Calculations on the reaction Ir(EtCp)(cod)* → Ir(cyclo[C(CHCH3)CHCHCHCH])(cod)* + H* on Ir(111) precovered with 5.6 CO per nm² (1.61 nm² cell, cod: 1,5-cyclooctadiene) with harmonic transition-state theory on RPBE//rev-vdW-DF2 (remark: the barrier may be too high, as the path starts above the reactants' lowest state; any barrier to entering the layer is left out; only an estimate, as no saddle converged; may be too fast, as any rise to the separated fragments isn't counted) yield a log10 of the reactive sticking coefficient at 300 °C, neglecting site blocking by the layer of -22.2.

With PBEsol ΔSCF on HSE06 geometries, we obtain for an O atom (bonded to 2 Al at 1.69 to 1.70 Å with an angle of 137°; 3.1 Å from the defect's centre; 1.4 Å into the amorphous Al2O3 from the interface) at an O vacancy (charge 0; 1.0 Å into the amorphous Al2O3 from the interface) in a stack of Al2O3-covered, arsenic-terminated In0.5Ga0.5As(001) (remark: atoms' shifts narrowly missed their lab check; one small model of the interface; the alloy is an ordered stand-in; includes a wider rearrangement of the stack) an O 1s core-level shift (CLS) referenced to the same atom in the defect-free cell of -1.76 eV, an initial-state O 1s binding energy shift relative to the same atom in the defect-free structure of -1.82 eV and a core-hole screening contribution to the O 1s shift with respect to the same atom in the absence of the defect of 0.06 eV.